## Al (aluminium) (Fm$\bar{3}$m), silicon impurity atom on the (111) facet, unreconstructed, with the B step (close-packed, with a triangular microfacet), on the vicinal (332) surface with terraces 13.1 Å wide, one Si per 8.5 Å of step, with Si as an adatom on the terrace, in an hcp hollow
DFT-PBEsol results
height above the unrelaxed terrace: 1.77 Å
shortest Si-Al distance: 2.47 Å

## zinc-blende indium monoarsenide, aluminum interstitial, charge +3, no free-carrier scattering
HSE06 (partly with r2SCAN force constants) + T-matrix and Boltzmann transport results
remark: the same calculation in r2SCAN missed its lab check on dopants that give free carriers; the defect's scattering is probably a little low
threshold defect concentration (lowering the lattice thermal conductivity at 300 K by 10%): 6.7e+18 cm⁻³
threshold defect concentration (lowering the lattice thermal conductivity at 300 K by 50%): 1.4e+20 cm⁻³

## hydroxylated monoclinic HfO2(-111), with 2.3 terminal OH and 2.3 bridging OH per nm², surface Hf atom (bonded to 6 O, and to N of the adsorbate; 1.8 Å below the adsorbate-free surface's top heavy atom; one of 2 alike) beside the adsorbed product of the step O-H* + Sb(NMe2)3 → O-Sb(NMe2)2* + HNMe2, coverage 0.76 per nm²
r2SCAN ΔSCF on r2SCAN+rVV10 geometries results
remark: its lab check passed, but had no case like this; its calibration, in a metal, may not carry over; the product may have lower forms; less sure, as electrons probably drifted into a level that the hole pulls down; less sure for a transition metal in a compound
core-level Hf 4f7/2 binding energy (from the vacuum level of the adsorbate-free surface, calibrated to one measured line): 21.38 eV

## carbon substituting for oxygen near the interface of amorphous SiO$_{2}$ on amorphous InGaZnO$_{4}$, 1.7 Å into the amorphous InGaZnO4 from interface 1
TASK results
remark: one site in one model; a metastable level in HSE06; the glass itself may hold the carrier; includes a wider rearrangement of the stack; an unsure charge correction; the same calculation in HSE06 missed its lab check
transition level above valence band of amorphous InGaZnO4 (+5/+4): 0.65 eV

## hydroxylated α-cristobalite SiO$_{2}$(101) (4.9 OH/nm², single silanols), etch step (*CH2)Si(CH3)3 + HF(g) → *CH3 + SiF(CH3)3(g) (HF breaking the last Si-C back bond), 1.63 nm² cell
r2SCAN+rVV10 results
remark: charges from the smooth valence density
Bader charge of the reacting C atom at the transition state: -0.85 e
Bader charge of the reacting Si atom at the transition state: 2.72 e
Bader charge of the reacting F atom at the transition state: -0.81 e
Bader charge of the reacting H atom at the transition state: 0.04 e

## gaseous TaBr, name: tantalum monobromide
binary-encounter-Bethe (BEB) theory on G0W0 levels//ωB97X-D3(BJ) results
remark: not checked against measurements; a ground state's spin is unsure
total electron-impact ionization cross section at 50 eV: 11.5 Å²
total electron-impact ionization cross section at 70 eV: 11.2 Å²
total electron-impact ionization cross section at 100 eV: 10.3 Å²
total electron-impact ionization cross section at 200 eV: 7.56 Å²
total electron-impact ionization cross section at 500 eV: 4.21 Å²
total electron-impact ionization cross section at 1000 eV: 2.50 Å²

## amorphous In-Zn oxide (In:Zn = 2:1), In atom (with a share of the trapped electrons; neighbours O at 2.06, 2.13, 2.19 and 2.28 Å; nearest metal In at 2.78 Å; 1.75 Å from the defect) at an O vacancy holding one H (charge -1; as H on metal; the missing O was bonded to 3 In; nearest metals In at 1.7 Å, In at 1.9 Å, In at 2.2 Å, In at 3.3 Å and In at 3.7 Å)
HSE06 ΔSCF on r2SCAN geometries results
remark: not checked against measurements; a learned potential made the glass; it may ionize in a larger cell; metals trap two of the electrons, and in HSE06 such forms are almost never as stable as charge +1; without the cell's charged background, about 0.2 eV higher per unit of positive charge
core-level In 3d binding-energy shift (relative to its element's mean in the defect-free film): -0.39 eV

## monoclinic gallia, lithium substitutional on gallium, charge -1, spin 1/2, on the Ga site with 4 O at a mean 1.84 Å, about Cs symmetry, nucleus: Ga with 6 O at 1.93 to 2.12 Å, 4.7 Å from the atom with the most spin, mean of 2 alike
DFT-HSE06 results
remark: the isotropic part lacks core polarization
principal ⁶⁹Ga hyperfine value (smallest in size): -2.36 MHz
principal ⁶⁹Ga hyperfine value (middle in size): -3.30 MHz
principal ⁶⁹Ga hyperfine value (largest in size): -3.38 MHz

## Cu (Fm-3m), dissolved Ca
RPBE on r2SCAN geometries results
remark: the same calculation in r2SCAN missed its lab check on differences between solutes
equilibrium activation energy of diffusion by vacancies, from its most stable site: 1.10 eV

## CO adsorbed on Al-terminated Ni2Al3(10-11)
detailed balance with unit sticking on RPBE//rev-vdW-DF2 results
remark: the same calculation in rev-vdW-DF2 missed its lab check on binding energies
log10 of the desorption rate constant in s⁻¹ (200 °C): 9.2
log10 of the desorption rate constant in s⁻¹ (300 °C): 10.5
log10 of the desorption rate constant in s⁻¹ (400 °C): 11.4

## CH$_{3}$O adsorbate on Mo(110) precovered with acetylacetonate (acac) at an areal density of 2.3 nm⁻², 1.75 nm² cell, acac: acetylacetonate
r2SCAN+rVV10//rev-vdW-DF2 results
remark: the same calculation in rev-vdW-DF2 missed its lab check on clean surfaces; the layer has a lower arrangement that the search missed
formation energy (against CH4(g), H2O(g) and H2(g)): -0.47 eV

## gas-phase dissociative ionization e⁻ + Hf(NiPr2)(OMe)3 → Hf(NiPr2)(OMe)2⁺ (rearranged) + OCH3 + 2 e⁻
B2GP-PLYP-D3(BJ)//ωB97X-D3(BJ) results
remark: not checked against measurements
thermochemical threshold energy at 0 K: 10.43 eV

## the reaction Hf(MeCp)2(NH)* → Hf(MeCp)2N* + H* on Hf/N-terminated HfN(100)
RPBE//rev-vdW-DF2 results
remark: this method puts whole depositions too far uphill; an adsorbate's ring lies on the surface, and has nearly left its metal
reaction energy (each species adsorbed separately): 0.15 eV

## CH$_{3}$CH$_{2}$I* → CH$_{3}$CHI* + H* on Ir(111) with 2.5 nm⁻² of preadsorbed N,N'-dimethylacetamidinate, 1.61 nm² cell, Me-amd: N,N'-dimethylacetamidinate
harmonic transition-state theory on optB88-vdW//rev-vdW-DF2 results
remark: the same calculation in rev-vdW-DF2 missed its lab check on clean surfaces' barriers
log10 of the forward rate constant in s⁻¹ (200 °C): 1.2
log10 of the forward rate constant in s⁻¹ (300 °C): 3.0
log10 of the forward rate constant in s⁻¹ (400 °C): 4.4
log10 of the backward rate constant in s⁻¹ (300 °C, per site at unit coverages): 1.3

## reaction Ru(Me-amd)2(CO)2* → Ru(Me-amd)(CO)2* + Me-amd* on Al-terminated RuAl(100) precovered with 22.3 Ru per nm², 1.61 nm² cell, Me-amd: N,N'-dimethylacetamidinate
harmonic transition-state theory on optB88-vdW//rev-vdW-DF2 results
remark: the same calculation in rev-vdW-DF2 missed its lab check on clean surfaces' barriers; an adsorbed state may be short-lived; the surface itself rearranges; the layer rearranges into a higher form than its reference, and a lower one may exist; the search may have missed a lower arrangement of the layer; no saddle, as the path falls straight to the products; may be too fast, as any rise to the separated fragments isn't counted
log10 of the forward rate constant in s⁻¹ (200 °C): 13.0
log10 of the forward rate constant in s⁻¹ (300 °C): 13.1
log10 of the forward rate constant in s⁻¹ (400 °C): 13.1

## reaction SiH3Cl* → SiH2Cl* + H* on Si-terminated PtSi(011) (axes b < a < c) precovered with 3.8 CH3 per nm², 1.58 nm² cell
harmonic transition-state theory on r2SCAN+rVV10//rev-vdW-DF2 results
remark: the same calculation in rev-vdW-DF2 missed its lab check on clean surfaces' barriers
log10 of the forward rate constant in s⁻¹ (200 °C): 10.3
log10 of the forward rate constant in s⁻¹ (300 °C): 10.5
log10 of the forward rate constant in s⁻¹ (400 °C): 10.6
log10 of the backward rate constant in s⁻¹ (300 °C, per site at unit coverages): -2.2

## Ir(001) top electrode / P4mm BaTiO$_{3}$(001) / SrO-terminated SrRuO$_{3}$(001) bottom electrode stack under short-circuit conditions, 17 cation planes thick, ending in TiO2, cubic perovskite SrRuO3 and fcc Ir strained to fit the film, abrupt single-domain model, polarized away from the top interface
TASK on r2SCAN+rVV10 geometries results
remark: the same calculation in HSE06 missed its lab check; sensitive to spin; a band edge is near the Fermi level in r2SCAN+rVV10, so carriers may spill into the film
electron barrier (interface that the polarization points away from): 0.57 eV
electron barrier (interface that the polarization points toward): 0.27 eV
hole barrier (interface that the polarization points away from): 2.04 eV
hole barrier (interface that the polarization points toward): 2.35 eV

## wurtzite aluminium nitride (P6$_{3}$mc), silver substitutional on aluminum, charge -1, spin 1/2, about C3v symmetry, nucleus: N with 4 Al at 1.88 to 1.91 Å, 2.9 Å from the atom with the most spin, mean of 3 alike
PBEsol on HSE06 geometries results
isotropic ¹⁴N hyperfine coupling a: 2.15 MHz
axial ¹⁴N hyperfine coupling b (A∥ = a + 2b): 1.15 MHz
quadrupole coupling eQVzz/h of ¹⁴N: 0.08 MHz
net spin on the atom (in its Voronoi cell): 0.021 electrons

## KTaO$_{3}$ with the perovskite structure, stress-free, space group Pm-3m
HSE06 on r2SCAN+rVV10 geometries results
remark: not checked against measurements
calculated band gap: 3.6 eV

## 4H-carborundum, phosphorus substitutional on silicon neighboring the fluorine interstitial, 4H polytype, charge +1, spin 1/2, on the quasi-cubic site of Si, about C1 symmetry, nucleus: Si with 4 C at 1.86 to 1.90 Å, 1.9 Å from the atom with the most spin
PBEsol on HSE06 geometries results
remark: this charge is never the stable one
net spin on the atom (in its Voronoi cell): 0.003 electrons

## wurtzite gallium mononitride, cadmium substitutional on gallium neighboring an iron substitutional on gallium, charge 0, spin 2, about C1 symmetry, nucleus: Cd with 4 N at 2.16 to 2.24 Å, part of the defect, 3.2 Å from the atom with the most spin
DFT-HSE06 results
remark: the isotropic part lacks core polarization
principal ¹¹¹Cd hyperfine value (smallest in size): -42.4 MHz
principal ¹¹¹Cd hyperfine value (middle in size): -51.1 MHz
principal ¹¹¹Cd hyperfine value (largest in size): -53.5 MHz

## the reaction Si3H8* → SiH3SiHSiH3* + H* on Si-terminated TaSi2(10-12) precovered with 3.9 N(CH3)2 per nm², 1.53 nm² cell
optB88-vdW//rev-vdW-DF2 results
remark: the same calculation in rev-vdW-DF2 missed its lab check on clean surfaces' barriers; an adsorbed state may be short-lived; it may split as it lands; the saddle has no imaginary mode on a rigid slab; the layer rearranges into a higher form than its reference, and a lower one may exist; the saddle is mainly another motion than the bond's breaking
activation barrier from the adsorbed reactant: 1.18 eV

## nitrided SiO$_{2}$ on the 4H-SiC{0001} faces, Si atom (bonded to 4 O at 1.61 to 1.75 Å; 2.5 Å from the defect's centre; 4.6 Å into the amorphous SiO2 from the interface at the Si face (0001) of 4H-SiC) at an O vacancy (charge +1; spin moment 1 μB; 5.4 Å into the amorphous SiO2 from the interface at the C face (000-1) of 4H-SiC) in a stack
PBEsol ΔSCF on HSE06 geometries results
remark: atoms' shifts narrowly missed their lab check; one small model of the interface; the mean of any spin-split line; the carrier is trapped on other atoms nearby; the frozen core made Si's shifts 12% too large in test molecules; includes this model's interface dipole; not converged with the cell's size
core-level Si 2p binding-energy shift (relative to the mean line inside the 4H-SiC without the defect): 4.07 eV

## alpha-quartz germanium oxide (P3$_{1}$21), phosphorus substitutional on germanium neighboring the oxygen vacancy, charge -1
DFT-r2SCAN results
remark: the vacancy's electrons may be shared out unevenly
Bader charge of O (one atom 3.0 Å from the defect's centre): -1.25 e
Bader charge of O (one atom 3.1 Å from the defect's centre): -1.25 e
Bader charge of Ge (one atom 3.1 Å from the defect's centre): 1.90 e
Bader charge of O (one atom 3.2 Å from the defect's centre): -1.25 e
Bader charge of Ge (one atom 3.8 Å from the defect's centre): 2.47 e
Bader charge of O (one atom 3.8 Å from the defect's centre): -1.25 e

## theta-TaN (P-6m2), Re on Ta's site next to a vacancy of Ta, in the lowest form on its migration path
DFT-r2SCAN results
remark: a rival form or path lies close; not checked against measurements
lowest principal value of the elastic dipole (positive if it expands the crystal): -24.2 eV
middle principal value of the elastic dipole (positive if it expands the crystal): -11.3 eV
highest principal value of the elastic dipole (positive if it expands the crystal): -7.3 eV

## non-crystalline In–Ga–Zn oxide with [In]:[Ga]:[Zn] = 4:1:1, In atom (bonded to 5 O and 1 H; to 6 O without the defect; 2.00 Å from the defect) at an O vacancy holding one H (charge +1; as H on metal; the missing O was bonded to 3 In; nearest metals In at 2.1 Å, In at 2.2 Å, In at 2.9 Å, In at 3.7 Å and In at 3.7 Å)
DFT-r2SCAN results
remark: not checked against measurements; a learned potential made the glass; without the cell's charged background, about 0.2 eV higher per unit of positive charge; with the core hole its sign may differ
initial-state In 1s binding-energy shift (relative to its element's mean in the defect-free film): -0.14 eV
initial-state In 1s binding-energy shift (relative to the same atom without the defect): 0.42 eV

## NiAl (nickel monoaluminide) (Pm$\bar{3}$m), defect complex of Ti_Al with off-centre O_Ni, CsCl type structure, 108-site supercell, 1.97 Å apart, on lattice sites 2.48 Å apart, sharing 3 host neighbours, O beside 3 Al and 1 Ni
DFT-r2SCAN results
change in the relaxation volume on pairing: -0.2 Å³
largest displacement of a host atom: 0.30 Å
Bader charge of Ti: 1.47 e
shortest Ti-Ni distance: 2.51 Å
displacement of Ti off the lattice site: 0.11 Å
Bader charge of O: -1.58 e

## germanium (100) surface, initially bare with p(2×2) buckled dimers, with 6.3 × 10¹⁴ S atoms/cm² adsorbed, 1.28 nm² cell
r2SCAN+rVV10 results
remark: a rebuilt layer, which a real surface needn't reach
mean Bader charge (added S bonded to 2 Ge): -0.73 e
mean S-Ge bond length (added S bonded to 2 Ge): 2.270 Å

## the aqueous oxidation of the Si-Ge bond of Si(GeH3)2(OH)-GeH3 (a cluster model of SiGe) by H2O2 with HCl, 3 further explicit waters, etchant at 1 mol/L, its parts already together, multistep oxidation
r2SCAN-D4/SMD//B3LYP-D4 results
remark: this method missed its lab check
Gibbs energy of the reactant complex relative to the separated reactants (25 °C): 16.8 kJ/mol
Gibbs energy of the intermediate relative to the separated reactants (adduct, 25 °C): 56.5 kJ/mol
Gibbs energy of the product complex relative to the separated reactants (25 °C): -438.5 kJ/mol

## the third transition state in the aqueous oxidation of the Si-C bond of SiF3-CH2SiH3 (a cluster model of SiC or SiCO) by H2O2 with F⁻, 3 further explicit waters, etchant at 1 mol/L, its parts already together, multistep oxidation; at this point: C-O forms, Si-C breaks and O-O breaks
B3LYP-D4/C-PCM results
Si-C distance (bond to the leaving group): 2.007 Å
magnitude of the imaginary frequency: 518 cm-1

## amorphous InGaZnO$_{4}$ with 6.9 OH/nm², band of the bend of OH bonded to Ga (the lower in wavenumber of 2 such; one mode per cell) at the reacting site before the step O-H* + MoO2Cl2 → O-MoO2Cl* + HCl, 1.2 nm² cell
r2SCAN+rVV10 results
remark: such values missed their lab check in r2SCAN+rVV10; one small patch, and a learned potential made the glass
harmonic wavenumber: 826 cm-1

## gaseous Co(NO), name: nitrosylcobalt
PBE0-D3(BJ)//ωB97X-D3(BJ) results
remark: not checked against measurements; a ground state's spin is unsure; lacks the spin-orbit correction
vertical electron affinity: 1.27 eV